Computed values

Compound & System & Method & Remark & Result \\
\hline
bare amorphous Al2O3 & surface Al atom (bonded to 5 O; 2.4 Å below the adsorbate-free surface's top heavy atom) beside reacted AlMe3 (split into C2H6Al (on Al and O) and CH3 (on Al)), coverage 0.90 per nm² & PBEsol ΔSCF on r2SCAN+rVV10 geometries & its lab check passed, but had no case like this; one small patch, and a learned potential made the glass; other products may be lower & ΔBE(Al 2p3/2) vs. the substrate peak 0.00 eV \\
bare RuAl(110) & surface Al atom (bonded to 6 Ru and 4 Al, and to C of the adsorbate; level with the adsorbate-free surface's top heavy atom) beside intact adsorbed CH2, coverage 1.00 per nm² & r2SCAN ΔSCF on r2SCAN+rVV10 geometries & its lab check passed, but had no case like this & ΔBE(Al 2p3/2) vs. the substrate peak 0.61 eV; initial-state contribution to the Al 2p3/2 core-level shift relative to the substrate peak 0.73 eV; relaxation contribution to the Al 2p3/2 chemical shift with respect to the substrate peak -0.12 eV \\